{"formula": "adsorbed atomic Mo on the Si-terminated surface of (001)-oriented C11b MoSi2", "case": "most stable termination, unreconstructed", "xc": "GGA-PBEsol", "remark": "the same calculation in r2SCAN missed its lab check on pure metals' adatoms; its lowest form is Mo on Si's site plus Si adatom; this ideal face wouldn't be stable in equilibrium; may not be converged with the cell's size", "diffusion activation energy including the defect formation energy, for the stoichiometric crystal at 300 °C [eV]": 3.29}